## LiAg3Ir2O6 in C2/m
r2SCAN meta-GGA results
mean on site force constant (Li): 36 N/m
mean on site force constant (Ag): 121 N/m
mean on site force constant (Ir): 571 N/m
mean on site force constant (O): 203 N/m

## Sr₃DyRhO₆ in #167
r2SCAN meta-GGA results
mean on site force constant (Sr): 119 N/m
mean on site force constant (Dy): 300 N/m
mean on site force constant (Rh): 488 N/m
mean on site force constant (O): 157 N/m

## CuTaO₃F in #2
r2SCAN meta-GGA results
mean on site force constant (Cu): 222 N/m
mean on site force constant (Ta): 632 N/m
mean on site force constant (O): 269 N/m
mean on site force constant (F): 116 N/m

## SrBi6O4(PO4)4 in P-1
r2SCAN meta-GGA results
mean on site force constant (Sr): 117 N/m
mean on site force constant (Bi): 188 N/m
mean on site force constant (P): 962 N/m
mean on site force constant (O): 277 N/m

## La₂MoO₆ in #142
r2SCAN meta-GGA results
mean on site force constant (La): 196 N/m
mean on site force constant (Mo): 884 N/m
mean on site force constant (O): 203 N/m

## cesium silver indium chloride double perovskite
r2SCAN+rVV10 results
mean on site force constant (Cs): 24 N/m
mean on site force constant (Ag): 45 N/m
mean on site force constant (In): 160 N/m
mean on site force constant (Cl): 55 N/m

## thallium manganese fluoride in #221
r2SCAN+U results
mean on site force constant (Tl): 32 N/m
mean on site force constant (Mn): 157 N/m
mean on site force constant (F): 66 N/m

## BaSi₂P₂ in #105
r2SCAN meta-GGA results
mean on site force constant (Ba): 57 N/m
mean on site force constant (Si): 204 N/m
mean on site force constant (P): 153 N/m

## La₂Rh₃Si₅ in #72
r2SCAN meta-GGA results
mean on site force constant (La): 139 N/m
mean on site force constant (Rh): 155 N/m
mean on site force constant (Si): 132 N/m

## Ag2GeTeO6 in R3
r2SCAN meta-GGA results
mean on site force constant (Ag): 49 N/m
mean on site force constant (Ge): 403 N/m
mean on site force constant (Te): 710 N/m
mean on site force constant (O): 233 N/m

## CsAuC₂ in #123
r2SCAN meta-GGA results
mean on site force constant (Cs): 22 N/m
mean on site force constant (Au): 219 N/m
mean on site force constant (C): 582 N/m

## MgCoGe in #129
r2SCAN meta-GGA results
mean on site force constant (Mg): 77 N/m
mean on site force constant (Co): 170 N/m
mean on site force constant (Ge): 162 N/m

## AgMnCr₄Se₈ in #216
r2SCAN meta-GGA results
mean on site force constant (Ag): 78 N/m
mean on site force constant (Mn): 105 N/m
mean on site force constant (Cr): 144 N/m
mean on site force constant (Se): 123 N/m

## Mo₃Zn₂N in #213
r2SCAN meta-GGA results
mean on site force constant (Mo): 200 N/m
mean on site force constant (Zn): 134 N/m
mean on site force constant (N): 237 N/m

## GdBi₂O₄I in #123
r2SCAN meta-GGA results
mean on site force constant (Gd): 178 N/m
mean on site force constant (Bi): 195 N/m
mean on site force constant (O): 142 N/m
mean on site force constant (I): 41 N/m

## Ba₂GeP₂ in #14
r2SCAN+rVV10 results
mean on site force constant (Ba): 68 N/m
mean on site force constant (Ge): 166 N/m
mean on site force constant (P): 99 N/m